Crystal	Symmetry	Theory	Result	experimental value
PbLa₅Si₂O	P4/ncc, #130	r²SCAN	calculated density 6.25 g cm⁻³; E_compound − E_competing phases -30 meV atom⁻¹; cohesive energy E_c 5.19 eV/atom; DOS(E_F) 0.52 per eV per atom	-
beta-GaAgO₂	-	r²SCAN	calculated density 6.39 g cm⁻³; cohesive energy E_c 4.18 eV/atom	-
Ni3Sn-type InSc₃	-	r²SCAN	calculated density 4.48 g cm⁻³; E_compound − E_competing phases -24 meV atom⁻¹; cohesive energy E_c 4.00 eV/atom; DOS(E_F) 0.77 per eV per atom	density 4.38 g/cm³ (hexagonal)
platinum phosphide (Pt₃P₇)	P1, #1	r2SCAN+rVV10	calculated density 8.30 g cm⁻³; E_compound − E_competing phases 18 meV atom⁻¹; cohesive energy E_c 5.02 eV/atom	-
sodium silver hafnium oxide (NaAg₃Hf₂O₆)	P6₃22, #182	r²SCAN	calculated density 7.58 g cm⁻³; cohesive energy E_c 5.49 eV/atom	-
ZrSi₂N₄	R3̄m, #166	r²SCAN	calculated density 4.28 g cm⁻³; E_compound − E_competing phases 267 meV atom⁻¹; cohesive energy E_c 6.07 eV/atom	-
VMn3Pd2	Cmmm	r²SCAN	calculated density 8.09 g cm⁻³; E_compound − E_competing phases 39 meV atom⁻¹; cohesive energy E_c 4.16 eV/atom; DOS(E_F) 0.27 per eV per atom	-
yttrium copper magnesium sulfide (Y₂Cu₂MgS₅)	P2₁/c, #14	r²SCAN	calculated density 4.26 g cm⁻³; E_compound − E_competing phases 19 meV atom⁻¹; cohesive energy E_c 4.85 eV/atom	-
HfSn3O5	C2/m	r2SCAN+rVV10	calculated density 7.12 g cm⁻³; E_compound − E_competing phases 119 meV atom⁻¹; cohesive energy E_c 5.63 eV/atom	-
strontium zirconium selenide (Sr₂ZrSe₄)	Cm, #8	r²SCAN	calculated density 4.58 g cm⁻³; E_compound − E_competing phases 64 meV atom⁻¹; cohesive energy E_c 4.74 eV/atom; DOS(E_F) 0.07 per eV per atom	-
Mg₃O₂Se	Cmc2₁, #36	r2SCAN+rVV10	calculated density 3.37 g cm⁻³; E_compound − E_competing phases 132 meV atom⁻¹; cohesive energy E_c 4.68 eV/atom	-
hafnium boride (Hf₅B₂)	I4/mmm, #139	r²SCAN	calculated density 11.98 g cm⁻³; E_compound − E_competing phases 174 meV atom⁻¹; cohesive energy E_c 6.60 eV/atom; DOS(E_F) 0.85 per eV per atom	-
intermetallic Fe₄Ni₂Pt	I4/mmm, #139	r²SCAN	calculated density 10.41 g cm⁻³; E_compound − E_competing phases 57 meV atom⁻¹; cohesive energy E_c 4.93 eV/atom; DOS(E_F) 0.75 per eV per atom	-
YV6W	I4/mmm	r²SCAN	calculated density 7.63 g cm⁻³; E_compound − E_competing phases 341 meV atom⁻¹; cohesive energy E_c 4.70 eV/atom; DOS(E_F) 1.12 per eV per atom	-
barium magnesium tungsten oxide (BaMgWO₅)	P1̄, #2	r²SCAN	calculated density 5.67 g cm⁻³; cohesive energy E_c 6.08 eV/atom	-
FeNi4GaTe2	R3m	r²SCAN	calculated density 7.33 g cm⁻³; E_compound − E_competing phases 52 meV atom⁻¹; cohesive energy E_c 4.04 eV/atom; DOS(E_F) 0.51 per eV per atom	-
strontium manganese oxide (Sr₂MnO₃)	Pnma, #62	r²SCAN	calculated density 5.07 g cm⁻³; E_compound − E_competing phases 83 meV atom⁻¹; cohesive energy E_c 5.14 eV/atom	-
AlSbF₈	C2/m, #12	r²SCAN	calculated density 3.84 g cm⁻³; E_compound − E_competing phases 27 meV atom⁻¹; cohesive energy E_c 4.28 eV/atom	-
iron silicide (FeSi)	C2/m, #12	r²SCAN	calculated density 5.69 g cm⁻³; E_compound − E_competing phases 116 meV atom⁻¹; cohesive energy E_c 4.83 eV/atom; DOS(E_F) 0.34 per eV per atom	FeSi (fersilicite, P213): density 6.18 g/cm³ (calculated from unit cell, X-ray density)
Ni2Pd5Sb	I4/mmm	r²SCAN	calculated density 10.99 g cm⁻³; E_compound − E_competing phases 71 meV atom⁻¹; cohesive energy E_c 4.21 eV/atom; DOS(E_F) 0.80 per eV per atom	-
AuGeN	P2₁/m, #11	r²SCAN	calculated density 10.05 g cm⁻³; cohesive energy E_c 4.03 eV/atom; DOS(E_F) 0.146 per eV per atom	-
magnesium hafnium vanadium nitride (Mg₂Hf₂VN₅)	C2/m, #12	r²SCAN	calculated density 8.21 g cm⁻³; E_compound − E_competing phases 55 meV atom⁻¹; cohesive energy E_c 6.04 eV/atom	-
barium chromium tin sulfide (BaCr₂SnS₅)	P1̄, #2	r²SCAN	calculated density 4.07 g cm⁻³; E_compound − E_competing phases 61 meV atom⁻¹; cohesive energy E_c 4.21 eV/atom	-
Cr2SnSe5	Fddd	r2SCAN+rVV10	calculated density 5.63 g cm⁻³; cohesive energy E_c 3.73 eV/atom	-
copper beryllium zinc phosphide (CuBe₄Zn₃P₅)	Imm2, #44	r²SCAN	calculated density 3.83 g cm⁻³; E_compound − E_competing phases 42 meV atom⁻¹; cohesive energy E_c 3.37 eV/atom	-
magnesium molybdenum nitride (Mg₃MoN₄)	P1̄, #2	r²SCAN	calculated density 4.55 g cm⁻³; E_compound − E_competing phases 95 meV atom⁻¹; cohesive energy E_c 4.65 eV/atom	-
manganese cobalt phosphide (Mn₃CoP₃)	Cmcm, #63	r2SCAN+rVV10	calculated density 5.74 g cm⁻³; E_compound − E_competing phases 67 meV atom⁻¹; cohesive energy E_c 4.28 eV/atom; DOS(E_F) 0.54 per eV per atom	-
KCN	P6₃mc, #186	r²SCAN	calculated density 1.17 g cm⁻³; E_compound − E_competing phases 196 meV atom⁻¹; cohesive energy E_c 4.72 eV/atom	KCN (Fm-3m): density 1.55 g/cm³
cobalt titanium sulfide (Co₃TiS₅)	P3̄m1, #164	r2SCAN+rVV10	calculated density 4.80 g cm⁻³; E_compound − E_competing phases 27 meV atom⁻¹; cohesive energy E_c 4.75 eV/atom; DOS(E_F) 0.25 per eV per atom	-
ZrAs2Se5	P21/m	r2SCAN+rVV10	calculated density 5.17 g cm⁻³; E_compound − E_competing phases 43 meV atom⁻¹; cohesive energy E_c 3.84 eV/atom	-
lanthanum bismuth palladium sulfide (LaBiPdS₅)	Pmc2₁, #26	r2SCAN+rVV10	calculated density 6.06 g cm⁻³; E_compound − E_competing phases 77 meV atom⁻¹; cohesive energy E_c 4.33 eV/atom; DOS(E_F) 0.02 per eV per atom	-
PO₂	Pnma, #62	r2SCAN+rVV10	calculated density 2.92 g cm⁻³; E_compound − E_competing phases 8 meV atom⁻¹; cohesive energy E_c 5.09 eV/atom	PO2 (phase not stated): density 2.54 g/cm³ (294 K, orthorhombic)